Computed values

r2SCAN meta-GGA gives the (101) surface of BaFe2S3 (space group Pm) (ending in S over Fe) an average surface formation energy of 0.49 J m-2, an occupied surface-state energy relative to the VBM of 0.57 eV and a tensile surface stress averaged over both faces and all in-plane directions of -0.6 N/m.
r2SCAN meta-GGA predicts that the (0001) surface of YAuSn (space group P63mc) (ending in half a plane of Y over Au and, on the other side, ending in half a plane of Y over Sn) has an average surface formation energy of 1.31 J m-2 and a tensile surface stress averaged over both faces and all in-plane directions of 0.5 N/m.
r2SCAN meta-GGA predicts that the (100) surface of Ba2CaMoO6 (space group Fm-3m) (ending in O over 2 Ba and, on the other side, ending in CaMoO4 over O) has an average surface formation energy of 0.99 J m-2, an occupied surface-state energy relative to the VBM of 0.97 eV and a tensile surface stress averaged over both faces and all in-plane directions of 1.4 N/m.
r2SCAN meta-GGA predicts that the (001) surface plane of InGa7N8 (space group Cm, #8) (Ga2N2-terminated, with N beneath and, on the other side, Ga2N2-terminated, with InGaN2 beneath) has an average surface formation energy of 1.77 J m-2, an occupied surface-state energy relative to the VBM of 0.42 eV and a tensile surface stress averaged over both faces and all in-plane directions of -1.5 N/m.
r2SCAN meta-GGA gives the (001) surface plane of NiRh4Al3 (space group P4/mmm, #123) (terminated by 2 Rh, with 2 Al beneath and, on the other side, NiAl-terminated, with 2 Rh beneath) an average surface formation energy of 2.57 J m-2 and a tensile surface stress averaged over both faces and all in-plane directions of 2.5 N/m.
r2SCAN meta-GGA predicts that the (110) surface plane of cubic Laves phase HoPt2 (Pt-terminated, with HoPt beneath and, on the other side, HoPt-terminated, with Pt beneath) has an average surface formation energy of 1.60 J m-2 and a tensile surface stress averaged over both faces and all in-plane directions of 0.1 N/m.
r2SCAN meta-GGA predicts that the (10-1) surface plane of Bi3O5 (space group P-1, #2) (Bi-terminated, with O and O beneath and, on the other side, O-terminated, with Bi beneath) has an average surface formation energy of 0.34 J m-2 and a tensile surface stress averaged over both faces and all in-plane directions of 0.3 N/m.
r2SCAN meta-GGA gives the (110) surface plane of LaNi4Sn (space group Cmmm, #65) (LaNi-terminated, with Ni beneath and, on the other side, Ni-terminated, with NiSn beneath) an average surface formation energy of 1.49 J m-2 and a tensile surface stress averaged over both faces and all in-plane directions of 1.8 N/m.
r2SCAN meta-GGA gives the (103) surface of YBiCu2O2S2 (space group P4mm) (ending in CuS over O and, on the other side, ending in O over Bi) an average surface formation energy of 0.70 J m-2 and a tensile surface stress averaged over both faces and all in-plane directions of 0.8 N/m.
r2SCAN meta-GGA predicts that the (10-10) surface plane of Ca2PdAuAs2 (space group P-6m2, #187) (terminated by half a layer of Ca, with PdAs beneath and, on the other side, terminated by half a layer of Ca, with AuAs beneath) has an average surface formation energy of 1.14 J m-2 and a tensile surface stress averaged over both faces and all in-plane directions of -0.6 N/m.
r2SCAN meta-GGA gives the (101) surface plane of Mg2ZnMoN4 (space group I-42m, #121) (terminated by half a layer of Zn, with N beneath) an average surface formation energy of 1.53 J m-2 and a tensile surface stress averaged over both faces and all in-plane directions of -1.6 N/m.
r2SCAN+rVV10 predicts that the (20-1) surface plane of ZnInGeAs3 (space group Cm, #8) (As-terminated, with Zn beneath and, on the other side, In-terminated, with As beneath) has an average surface formation energy of 0.81 J m-2 and a tensile surface stress averaged over both faces and all in-plane directions of 0.7 N/m.